First-principles data

[PBEsol on HSE06 geometries] wurtzite GaN (P63mc), As on N's site next to Sc on Ga's site, charge +2, spin 1, about Cs symmetry, nucleus: Ga with 4 N at 1.92 to 1.97 Å, 5.01 Å from the atom with the most spin, mean of 2 alike: ⁶⁹Ga quadrupole coupling constant = 10.9 MHz, site spin magnetisation (Voronoi-cell integration) = 0.007 electrons